LDA predicts that the (110) surface of MnFe (space group Pm-3m) (5.8 Å film) (remark: doubtful) has a density of states within about 0.2 eV of the Fermi level of 1.700 states/eV per atom, a spin polarisation near the Fermi level of 53.64 % and a largest spin moment on one atom of 2.390 μB.